Calculated properties

DFT-PBEsol gives the 180° domain wall on (100) in polar orthorhombic (Pca21) HfO2 (tetragonal pattern unchanged across the wall, polar layers lined up, nonpolar axes a and b strained by 0% and +1.5%, respectively) (remark: not checked against measurements) an E_DW of 208.9 mJ/m², an E_m of the whole wall for one step, with O retained in its cation tetrahedron of 123.2 mJ/m² and a ΔP across the domain wall with O confined to its cation tetrahedron of 104.4 μC/cm².